Calculated properties

α-cristobalite SiO<sub>2</sub> (101) with silanol number α<sub>OH</sub> = 4.9 nm⁻² (single silanols), C atom (in C4FeO4; bonded to O and Fe; one of 4 alike) of the adsorbed product of the step Fe(CO)5 → Fe(CO)4* + CO, coverage 0.61 × 10¹⁴ cm⁻² / r²SCAN ΔSCF on r²SCAN+rVV10 geometries (remark: not checked against measurements; the product may have lower forms) / initial-state part of the C 1s shift (relative to C bonded to O and Fe in gaseous Fe(CO)5, a mean over 5 such atoms): -0.69 eV
cubic BN (F-43m) with a 6.25% S fraction on the N sublattice (5.3×10²¹ cm⁻³), neutral dopants arranged periodically, fixed undoped r2SCAN cell, without spin-orbit interaction / TASK on r²SCAN geometries (remark: not checked against measurements) / VBM shift upon doping, with host-core alignment: 0.085 eV / unfolded spectral weight of the valence band maximum: 95 % / atom-projected weight of S at the valence band edge E<sub>V</sub>: 9.0 % / change in CBM energy due to doping, with the host atom cores as reference: -0.503 eV / retained spectral weight at the conduction band minimum (CBM): 98 % / proportion of the CBM wavefunction residing on S: 13 %
monoclinic HfO2 (space group P21/c), Mg on Hf's site next to Sc on Hf's site, in its lowest form at each charge / r²SCAN (remark: the pair may not be bound; not checked against measurements) / lowest principal value of the elastic dipole tensor for q = -3, E<sub>F</sub> = E<sub>VBM</sub> (positive = expansive): -2.3 eV / middle eigenvalue of the elastic dipole tensor, charge state -3, E<sub>F</sub> at the valence band maximum (positive for lattice expansion): 1.3 eV / highest elastic dipole principal value for the defect with charge -3, Fermi level at the top of the valence band (expansion positive): 12.9 eV
OZn, C substitutional on O, spin-polarized, total moment 0 μB at charge state +4 and 1 μB at charge state +3 / HSE06 (remark: the same atoms are lower as another defect; one charge is never the lowest (negative U); an unsure charge correction; from an extrapolated curve; such values missed their lab check) / relaxation energy in charge state +3, from the equilibrium geometry of charge state +4: 1.13 eV / Huang–Rhys factor for lattice relaxation after the charge-state change +4 → +3, evaluated in charge state +3: 61
amorphous GeSe2, reaction Ge-Se + HBr → Ge-Br + H-Se of one molecule with one Ge-Se bond, at one 2.39 Å bond picked for a low transition state, with the attacked Ge bonded to 4 Se, and the leaving Se to 2 Ge at an angle of 103° to the bond / rev-vdW-DF2 on r²SCAN+rVV10 geometries (remark: the same calculation in r2SCAN+rVV10 missed its lab check on reaction energies; a learned potential made the glass; counted from a lower form of the glass) / ΔE<sub>rxn</sub> (vs. free molecule + empty glass, negative = favourable): 0.02 eV
corundum (Al<sub>2</sub>O<sub>3</sub>), complex of a Ge substitutional on Al and a C substitutional on O, most stable configuration of each charge state / DD-r²SCAN (remark: not checked against measurements) / relaxation volume ΔV<sub>rel</sub> of the +1 charge state, Fermi energy at the valence band edge: 6.6 Å^3 / relaxation volume of the defect with charge +1, electron chemical potential at the CBM: 14.6 Å^3
gas-phase dissociative ionization e⁻ + CoCp(py) → CoCp + pyridine⁺ + 2 e⁻, py: pyridine / PBE0-D3(BJ)//ωB97X-D3(BJ) (remark: not checked against measurements) / E<sub>th</sub> (thermochemical, 0 K): 10.44 eV
Al<sub>3</sub>Ta (space group I4/mmm), D0₂₂, shear on (001) in the [010] direction under P = 4 GPa, remaining stresses relaxed, stress and strain relative to the hydrostatic reference / r²SCAN / length of the most stretched Ta–Al bond at 0% shear strain: 2.835 Å / length of the most stretched Ta–Al bond at 1.4% shear strain: 2.857 Å / length of the most stretched Ta–Al bond at 3.5% shear strain: 2.892 Å / length of the most stretched Ta–Al bond at 7% shear strain: 2.955 Å / length of the most stretched Ta–Al bond at 10.5% shear strain: 3.026 Å / length of the most stretched Ta–Al bond at 14% shear strain: 3.104 Å
a free-standing (100) film of 8 cation layers cut from rock salt (Fm-3m) GaN, 2×2 cell, with 2 H2O taken up on each face per 36 Å² cell / r²SCAN+rVV10 (remark: not checked against measurements; it may have no barrier to the lower form; only metastable) / vertical distance from cation layer 1 to cation layer 2, counted from the surface and averaged over the upper and lower faces: 2.502 Å / vertical distance from cation layer 2 to cation layer 3, counted from the surface and averaged over the upper and lower faces: 2.107 Å / vertical distance from cation layer 3 to cation layer 4, counted from the surface and averaged over the upper and lower faces: 2.103 Å / vertical distance from cation layer 4 to cation layer 5, counted from the surface and averaged over the upper and lower faces: 2.109 Å
Si<sub>3</sub>N<sub>4</sub> on polar Al<sub>0.25</sub>Ga<sub>0.75</sub>N surfaces, N vacancy (charge +3; 5.3 Å into the amorphous Si3N4 from the interface at the N face (000-1) of Al0.25Ga0.75N; nearest its centre are N at 2.2 Å, Si at 2.4 Å and Si at 2.6 Å) in a stack / PBEsol on HSE06 geometries (remark: atoms' shifts narrowly missed their lab check; one small model of the interface; includes a wider rearrangement of the stack; atoms move off their sites) / defect-induced N 1s BE shift in the initial-state approximation (one atom, 2.2 Å from the defect center): 1.40 eV / defect-induced Si 2p BE shift in the initial-state approximation (one atom, 2.4 Å from the defect center): 1.07 eV / defect-induced Si 2p BE shift in the initial-state approximation (one atom, 2.6 Å from the defect center): 0.37 eV / initial-state N 1s core-level shift (CLS) in binding energy due to the defect for a single atom at 2.7 Å from its centre (lower in value of 2 inequivalent sites there): 0.42 eV / defect-induced chemical shift of the nitrogen 1s binding energy (initial state, one atom, higher-valued of 2 environments at 2.7 Å from the defect centre): 0.58 eV / initial-state N 1s core-level shift (CLS) in binding energy due to the defect for a single atom at 2.8 Å from its centre (lower in value of 2 inequivalent sites there): 0.70 eV
Ga-on-Hf substitutional defect near the amorphous HfO<sub>2</sub>/amorphous InGaZnO<sub>4</sub> heterointerface, interface 2, depth 0.6 Å into a-HfO<sub>2</sub>, 8 oxygen neighbors / r²SCAN (remark: one site in one model; a metastable level in HSE06; the glass itself may hold the carrier; the same calculation in HSE06 missed its lab check) / thermodynamic transition level ε(0/-1) relative to the valence band maximum of amorphous InGaZnO<sub>4</sub>: 0.73 eV
AlN, complex of a Zr substitutional on Al and a Si substitutional on Al, charge +1, spin 1/2, about C1 symmetry, nucleus: Al with 4 N at 1.86 to 1.89 Å, 3.14 Å from the atom with the most spin / HSE06 (remark: the isotropic part lacks core polarization) / principal ²⁷Al hyperfine coupling of smallest magnitude: 13.7 MHz / intermediate-magnitude principal value of the ²⁷Al hyperfine tensor: 13.9 MHz / aluminum-27 A-tensor principal value with the largest magnitude: 18.4 MHz
non-crystalline In-Ga oxide of metal composition In:Ga = 2:1, In atom (bonded to 5 O at 2.02 to 2.22 Å), non-defective cell, melt-quench realization 7 / HSE06 on r²SCAN geometries (remark: such values missed their lab check, which had only other elements; a learned potential made the glass) / ¹¹⁵In NMR quadrupolar coupling parameter C_Q: 337 MHz
non-crystalline Ga-Zn oxide of metal composition Ga:Zn = 5:1, O atom (bonded to 2 Ga and 1 Zn; to 3 Ga without the defect; 3.93 Å from the defect) at interstitial H (charge -1; as H on metal; nearest metals Zn at 1.7 Å, Ga at 1.7 Å, Zn at 2.5 Å, Ga at 2.9 Å and Ga at 3.1 Å) / HSE06 on r²SCAN geometries (remark: such values missed their lab check; a learned potential made the glass; usually not the lowest form at this charge; the sign means little, as η is near 1) / NQCC C_Q for ¹⁷O: -3.83 MHz
an O vacancy near the interface of nitrided SiO2 on 4H-SiC(11-20), 4.6 Å into the amorphous SiO2 from interface 1, at a site bonded to 2 Si / HSE06 (remark: one site in one model; one charge is only metastable; this method missed its lab check; includes rebonding) / E<sub>opt</sub>(+1 → 0) above E<sub>V</sub> of 4H-SiC: 3.56 eV / lattice relaxation energy following the vertical +1 → 0 transition: 4.78 eV / mass-weighted atomic displacement on charge capture or emission, ΔQ (+1/0): 11.2 amu^½ Å
AsGa, complex of a vacant Ga site and a Te substitutional on As, charge -1, spin 1/2, about Cs symmetry, nucleus: Te with 3 Ga at 2.63 to 2.65 Å, part of the defect, 3.71 Å from the atom with the most spin / DD-PBE0 on HSE06 geometries (remark: sensitive to the k-mesh; rough, as it's sensitive to the k-mesh; the isotropic part lacks core polarization) / ¹²⁵Te isotropic hyperfine coupling constant A<sub>iso</sub>: 11.5 MHz / anisotropic ¹²⁵Te hyperfine constant b (A∥ = a + 2b): -9.89 MHz